optB88-vdW//r2SCAN+rVV10 gives methoxo(methyl)bis(methylcyclopentadienyl)hafnium adsorbed on a full inhibitor layer of acetylacetone (enol) (bound by Hacac → C5H7O2* + ½ H2; 2.7 per nm²) on clean Cu(111) surface (surface cell area 1.48 nm²) (remark: not checked against measurements; the inhibitors move aside, over an unknown barrier) a molecular adsorption energy (negative if bound) of -0.83 eV.
ωB97M-V//ωB97X-D3(BJ) gives the electron-induced dipolar dissociation of gaseous Al(OAc)2 into Al(OAc)⁺ and OAc⁻ (remark: not checked against measurements) a thermochemical threshold energy at 0 K of 8.48 eV.
transition-state theory on ωB97M-V//r2SCAN+rVV10 predicts that the reaction O-H* + RuCpEt(CO)2 → O-RuEt(CO)2* + CpH (RuCpEt(CO)2 = dicarbonyl(cyclopentadienyl)(ethyl)ruthenium) on amorphous TiO2 with 4.1 OH per nm² (1.46 nm² cell, gas at 10 Pa) (remark: r2SCAN+rVV10 missed its lab check on sticking probabilities; a higher saddle may lie on the way; one patch of a glass that a learned potential made; with estimated vibrations) has a log10 of the rate constant of the reaction from the adsorbed state in s⁻¹ (250 °C) of -3.4.
HISS gives an O vacancy with added H near the interface of amorphous SiO2 on amorphous InGaZnO4 (6.4 Å into the amorphous InGaZnO4 from interface 1) (remark: one site in one model; not checked against measurements) a binding energy (positive if bound) relative to a free H atom (charge +1 before and after) of 3.47 eV.
ωB97M-V//r2SCAN+rVV10 predicts that the reaction O-[C6H15Si]* + MoO2Cl2 → O-MoOCl2(O[C6H15Si])* at a full inhibitor layer of butyl(dimethylamino)dimethylsilane (bound by SiMe2(nBu)(NMe2) + H* → SiC6H15* + C2H7N; 2.7 per nm²) on amorphous Al2O3 surface with an OH density of 7.2 nm⁻² (surface cell area 1.11 nm²) (remark: not checked against measurements; one patch of a glass that a learned potential made; the slab has a lower form) has a reaction energy (from the separated reactants to the adsorbed products) of -0.62 eV.
HSE gives polar orthorhombic ZrO2 (space group Pca2_1) with 6.25% of the cations replaced by Al and 3.12% of the anions replaced by F (no applied stress, one SQS realization with cell contents Zr30Al2O62F2) a mean static permittivity (at fixed strain) of 25.1, a static permittivity along the long axis a (at fixed strain) of 20.3, a static permittivity along b (at fixed strain) of 26.9 and a static permittivity along the polar axis c (at fixed strain) of 28.1.
transition-state theory on HSE06//r2SCAN+rVV10 with r2SCAN+rVV10's prefactor predicts that a single Co atom adsorbed on clean AlN(10-10) (remark: the same calculation in r2SCAN+rVV10 missed its lab check on barriers; functionals disagree on its spin) has a rate per path of hopping in the easiest direction (25 °C) of 17000 s⁻¹, a rate per path of hopping in the easiest direction (100 °C) of 740000 s⁻¹, a rate per path of hopping in the easiest direction (250 °C) of 5.5e+07 s⁻¹ and a rate per path of hopping in the easiest direction (400 °C) of 6.1e+08 s⁻¹.
scalar-relativistic r2SCAN predicts that the isolated neutral Zr–Zr diatomic system (lowest electronic state found, interaction energy divided by the bare nuclear Coulomb repulsion) (remark: not checked against measurements) has a screening function (0.3 Å apart) of 0.128, a screening function (0.4 Å apart) of 0.0811, a screening function (0.45 Å apart) of 0.0653, a screening function (0.5 Å apart) of 0.0518, a screening function (0.6 Å apart) of 0.0342 and a screening function (0.7 Å apart) of 0.0239.